Within PBEsol, the titanium niobium nitride Ti7NbN8 (C2/m) is found to have a shortest distance from N to its first shell of neighbours of 2.078 Å and a longest distance from N to its first shell of neighbours of 2.165 Å.